First-principles data

## NbRe4 [I4/mmm]
MS-B86bl results
DOS within ~0.2 eV of E_F: 0.869 states/eV per atom